First-principles data

Formula; Space group; System; Method; Remark; DFT-RPBE N2 dissociation barrier starting from the gas-phase molecule [eV]; Activation barrier E_a for N2(ads) dissociation calculated with the RPBE functional [eV]; RPBE transition-state energy for N2 dissociation [eV]; RPBE dissociative adsorption energy of N2 (adjacent fragments) [eV]
B2OsTa2; Pmmn; (001)-oriented surface; RPBE; on (001), next to Os; 0.37; 1.37; 0.37; -0.62